Calculated properties

Formula	Symmetry	experimental value	Functional	E_coh (AFQMC) [eV atom⁻¹]	Relative correlation contribution to the cohesive energy [%]
SrCu₂S₂	P-3m1, #164	-	AFQMC on cohesion (with the RPA's size correction)	4.05	42
LiBeP	P4/nmm, #129	-	AFQMC on cohesion (with the RPA's size correction)	3.57	36.9
LiSrRhF6	P312	-	AFQMC on cohesion (with the RPA's size correction)	4.46	31
NaCaP	F-43m, #216	-	AFQMC on cohesion (with the RPA's size correction)	3.09	39
anti-Ruddlesden–Popper Ba4As2O	I4/mmm	-	AFQMC on cohesion (with the RPA's size correction)	4.011	41
SrAgP	P6₃/mmc, #194	-	AFQMC on cohesion (with the RPA's size correction)	3.44	50
double perovskite Ba₂ZnWO₆	-	-	AFQMC on cohesion (with the RPA's size correction)	5.759	43
B1 BaO	-	cohesive energy 5.09 eV per atom	AFQMC on cohesion (with the RPA's size correction)	5.12	40.3
MgO₂	Pa-3, #205	cohesive energy 303.6 kcal/mol (single crystal, atomization enthalpy at 298.15 K)	AFQMC on cohesion (with the RPA's size correction)	4.28	45
MgSiF6	R-3	-	AFQMC on cohesion (with the RPA's size correction)	5.06	25
LiCdBO₃	P-1, #2	-	AFQMC on cohesion (with the RPA's size correction)	5.01	31